DFT results

r2SCAN+rVV10 predicts that Y5SnSe5 (yttrium tin selenide) (space group C2/m, no. 12) has a principal component of the electric field gradient at the tin site of 1.99 ×10²¹ V/m² and an EFG asymmetry parameter η at the Sn site of 0.71.

r2SCAN meta-GGA predicts that Cd(OH)2 (space group Cm) has a formation enthalpy of -1.16 eV/atom. Experimentally, Cd(OH)2 (P-3m1) has a formation enthalpy of -133.26 kcal/mol, or -1.1557 eV/atom (298 K).